Computed values

HfWMo2Te8 (C2)
functional: SCAN
remark: doubtful: it includes the strain energy of another functional's geometry
formation energy referenced to the Cmm2 phases of WMoTe₄ and HfMoTe₄: 25.21 meV atom⁻¹